{"formula": "amorphous InGaZnO₄ quenched at 3 K/ps", "case": "O atom (bonded to 1 Ga and 2 Zn at 1.86 to 1.90 Å), non-defective cell, melt-quench realization 4", "xc": "r2SCAN meta-GGA", "remark": "such values missed their lab check; a learned potential made the glass", "¹⁷O C_Q [MHz]": 4.04, "asymmetry parameter η of the electric field gradient tensor": 0.58}
{"formula": "gas-phase dissociative ionization e⁻ + PHEt → PH + C2H5⁺ + 2 e⁻", "xc": "PBE0-D3(BJ)//ωB97X-D3(BJ)", "remark": "not checked against measurements", "thermochemical threshold E_th(0 K) [eV]": 10.89}
{"formula": "gaseous Fe(C4H6)(CO)2⁺", "case": "doublet, cation of: (butadiene)dicarbonyliron", "xc": "ωB97M-V//ωB97X-D3(BJ)", "remark": "a ground state's spin is unsure", "E_el(quartet) − E_el(doublet) [eV]": 0.02}
{"formula": "4H-SiC", "sg": "P63mc", "case": "Fe on Si's site, 4H polytype, hexagonal (h) Si site, neutral, averaged over directions", "xc": "HSE06 (partly with r²SCAN force constants) + T-matrix and Boltzmann transport", "remark": "the same calculation in r2SCAN missed its lab check; from a small supercell, whose images affect the defect strongly", "lattice thermal conductivity κ_L (300 K, 1e17 defects/cm³) [W/(m·K)]": 471, "κ_lat(300 K) at a defect concentration of 1×10¹⁸ cm⁻³ [W/(m·K)]": 464, "phonon contribution to the thermal conductivity at 300 K with 1 × 10¹⁹ defects per cm³ [W/(m·K)]": 416, "phonon thermal conductivity at 300 K and a defect density of 1 × 10²⁰ cm⁻³ [W/(m·K)]": 270, "lattice part of the thermal conductivity at 300 K with 1 × 10²¹ defects per cm³ [W/(m·K)]": 127}
{"formula": "a-In–Ga–Zn–O with cation ratio In:Ga:Zn = 2:3:1", "case": "O atom (bonded to 1 In, 1 Ga and 1 Zn; 2.60 Å from the defect) at interstitial H (charge +1; as a hydroxyl; nearest metals Ga at 2.4 Å, Ga at 2.5 Å, Ga at 2.8 Å, Ga at 2.8 Å and In at 3.2 Å)", "xc": "r2SCAN meta-GGA", "remark": "not checked against measurements; a learned potential made the glass; without the cell's charged background, about 0.2 eV higher per unit of positive charge; with the core hole its sign may differ", "initial-state O 1s binding energy relative to the average for oxygen in the defect-free film [eV]": -0.15, "initial-state ΔBE(O 1s) vs. the same atom without the defect [eV]": 0.09}
{"formula": "Si–O cleavage reaction Si(CH₃)(OH)₂–OSiH₃ + OH⁻ + N(CH₃)₄⁺ in water (cluster model of low-κ OSG)", "case": "associative route in 1 M pre-associated etchant with 3 extra explicit solvent waters", "xc": "ωB97M-V/SMD//B3LYP-D4", "remark": "this method missed its lab check", "Gibbs free energy of association of the separated reactants into the reactant complex at 25 °C [kJ/mol]": -18.8, "ΔG‡(TS1) vs. separated reactants (Si–O formation, 25 °C) [kJ/mol]": 42.3, "G_rel of the intermediate (adduct, 25 °C, separated reactants as reference) [kJ/mol]": 25.0, "Gibbs free energy of TS2 (Si–O bond cleavage) relative to the separated reactants at 25 °C [kJ/mol]": 28.1, "G(product complex) − G(separated reactants) at 25 °C [kJ/mol]": -25.9}
{"formula": "anatase titanium dioxide", "case": "H substitutional on O (H_O), chemical potentials referenced to the elemental phases", "xc": "rev-vdW-DF2 with HSE06 band edges", "remark": "not checked against measurements", "defect formation energy at mid-gap [eV]": 2.63, "most stable charge state with the Fermi level at midgap [e]": 1}
{"formula": "aqueous conversion of [Sc(C2H5NO2)(OH)(H2O)4]²⁺ (pentagonal bipyramidal, singlet, ligand bound by 2 carboxyl O, protonated at amine N) to [Sc(C2H5NO2)(OH)(H2O)5]²⁺ (capped octahedral, singlet, ligand bound by 1 carboxyl O, protonated at amine N)", "case": "balanced by liquid water; ligand, in any protonation state: glycinate", "xc": "ωB97M-V/SMD//B3LYP-D4 with no outer waters", "remark": "not checked against measurements", "ΔG° at 25 °C [kJ/mol]": 10.5}